Simulation summary

Y2InScO6 (R3), under biaxial strain of -3% in the (10-10) plane by GGA-PBEsol (remark: doubtful) -> hole effective mass (harmonic mean over directions) 2.314 m0
Hf2ZrPb3O9 (Cm) by GGA-PBE (remark: doubtful) -> hole effective mass (harmonic mean over directions) 0.885 m0
ordered Hf0.5Zr0.5O2 (C2/m) by r²SCAN (remark: doubtful) -> hole effective mass (harmonic mean over directions) 5.316 m0
SnMgO2 (P4mm) by vdW-DF -> hole effective mass (harmonic mean over directions) 1.950 m0
magnesium orthogermanate (P-3m1) by GGA-PBE -> hole effective mass (harmonic mean over directions) 4.615 m0
ZnSnO2 (P4mm) by r²SCAN (remark: doubtful) -> hole effective mass (harmonic mean over directions) 1.113 m0
Zn2MgO3 (Cm), under biaxial strain of +1% in the (001) plane by LDA -> hole effective mass (harmonic mean over directions) 0.707 m0
thallium lead iodide (Pm-3m) by SCAN -> hole effective mass (harmonic mean over directions) 0.128 m0
ordered Cd0.25Zn0.75Se0.5Te0.5 (Pm), under biaxial strain of +1.2% in the (001) plane by r²SCAN (remark: doubtful) -> hole effective mass (harmonic mean over directions) 0.483 m0
Zn3SSeTe (P3m1) by rev-vdW-DF2 (remark: doubtful: the gap is so narrow that the bands may be inverted) -> hole effective mass (harmonic mean over directions) 0.208 m0
SnGeC14 (Imm2) by GFN1-xTB (tight binding) -> hole effective mass (harmonic mean over directions) 0.905 m0
Si2GeN4 (P21/m), uniaxial [010] strain of +2%, laterally clamped by PBE+D3(BJ) -> hole effective mass (harmonic mean over directions) 1.103 m0
SnPbO2 (P4mm), uniaxial [001] strain of +2%, laterally clamped by PBE+D3 -> hole effective mass (harmonic mean over directions) 2.048 m0, E_strain 0.569 meV per atom, applied uniaxial stress (σ > 0 for tension) 0.439 GPa
ordered MgS0.5Te0.5 (P4/mmm), at 2 GPa by GGA-PBEsol (remark: doubtful) -> hole effective mass (harmonic mean over directions) 0.353 m0
Al3VO6 (R3) by rSCAN -> hole effective mass (harmonic mean over directions) 5.518 m0, largest atomic spin magnetic moment 1.839 μ_B
Ge11Si (P3m1) by LDA -> hole effective mass (harmonic mean over directions) 0.063 m0